First-principles data

At the r²SCAN+rVV10 level, Tl₂CaNpS₄ in P2/m shows a spacing between the uppermost valence band and the next one of like spin of 0.29 eV.

According to r²SCAN+U, RbMn₃AlO₈ in Cm has a spacing between the uppermost valence band and the next one of like spin of 0.11 eV.

According to r²SCAN+rVV10, Gd₄OsBr₄ in C2/c has a spacing between the uppermost valence band and the next one of like spin of 0.41 eV.

At the r2SCAN level, MgGeIrO₆ in P-31c shows a spacing between the uppermost valence band and the next one of like spin of 0.00 eV.

According to r2SCAN, Na₆CoS₄ in P6₃mc has a spacing between the uppermost valence band and the next one of like spin of 0.00 eV.

According to r²SCAN+U+rVV10, TiVI₆ in P-31m has a spacing between the uppermost valence band and the next one of like spin of 0.00 eV.

At the r²SCAN+rVV10 level, C₈H₉BCuF₆N₄ in P4/nbm shows a spacing between the uppermost valence band and the next one of like spin of 0.35 eV.

At the r²SCAN+U level, Ba₂Co₂AlF₁₁ in P3₂ shows a spacing between the uppermost valence band and the next one of like spin of 0.00 eV and a splitting between the highest spin-up and highest spin-down valence states of 0.00 eV.

At the r²SCAN+U level, Mn2Cr3O12 in P21/c shows a spacing between the uppermost valence band and the next one of like spin of 0.00 eV.

At the r²SCAN+U level, Ni₅Te₂O₁₂ in C2 shows a spacing between the uppermost valence band and the next one of like spin of 0.18 eV.

At the r²SCAN+rVV10 level, BaAgCrTe₃ in P2₁/m shows a spacing between the uppermost valence band and the next one of like spin of 0.06 eV.

At the r²SCAN+U level, ZnFe₂V₃O₁₁ in P-1 shows a spacing between the uppermost valence band and the next one of like spin of 1.17 eV.

At the r2SCAN level, CuMg14ZnO16 in Pmmm shows a spacing between the uppermost valence band and the next one of like spin of 0.56 eV.

According to r²SCAN+U, NaPb₂MoF₈ in P2/m has a spacing between the uppermost valence band and the next one of like spin of 0.14 eV.

According to r²SCAN+rVV10, Ag₂CuPdBr₆ in P1 has a spacing between the uppermost valence band and the next one of like spin of 0.03 eV.

At the r²SCAN+U level, BaTi₆O₁₁ in Cmc2₁ shows a spacing between the uppermost valence band and the next one of like spin of 0.02 eV.

According to r2SCAN, AgCrTiS₄ in P2/m has a spacing between the uppermost valence band and the next one of like spin of 0.00 eV.

According to r²SCAN+U, FeAlW₂O₈ in P-1 has a spacing between the uppermost valence band and the next one of like spin of 0.00 eV.

According to r²SCAN+U, KNa2UF6 in R3 has a spacing between the uppermost valence band and the next one of like spin of 0.03 eV.

At the r²SCAN+rVV10 level, Tl₂SrPaBr₈ in P2/m shows a spacing between the uppermost valence band and the next one of like spin of 1.28 eV and a splitting between the highest spin-up and highest spin-down valence states of 1.27 eV.

At the r²SCAN+rVV10 level, UHICl in R3m shows a spacing between the uppermost valence band and the next one of like spin of 0.00 eV.

According to r²SCAN+rVV10, C₂₄H₃₆CoN₂O₈ in P1 has a spacing between the uppermost valence band and the next one of like spin of 0.19 eV and a splitting between the highest spin-up and highest spin-down valence states of 0.08 eV.

At the r²SCAN+U level, AgMnVO₄ in Pnma shows a spacing between the uppermost valence band and the next one of like spin of 0.00 eV.

According to r²SCAN+U+rVV10, Rb2AgFeBr6 in Fm-3m has a spacing between the uppermost valence band and the next one of like spin of 0.73 eV.